Compound & Space group & System & Theory & Result \\
\hline
Pt & Fm-3m & - & r2SCAN meta-GGA & density of states within about 0.2 eV of the Fermi level 1.757 states/eV per atom; mean Fermi velocity 4.279 10⁵ m/s \\
AuCu$_2$ & P$\bar{3}$m1 & - & rev-vdW-DF2 & density of states within about 0.2 eV of the Fermi level 0.298 states/eV per atom; mean Fermi velocity 10.57 10⁵ m/s \\
Si$_4$Ti$_3$W & Pm & - & rVV10 & density of states within about 0.2 eV of the Fermi level 0.585 states/eV per atom \\
fluorite-type Al$_2$Au & - & +0.5% uniaxial deformation along [111] & LDA (VWN) & density of states within about 0.2 eV of the Fermi level 0.307 states/eV per atom; mean Fermi velocity 10.87 10⁵ m/s \\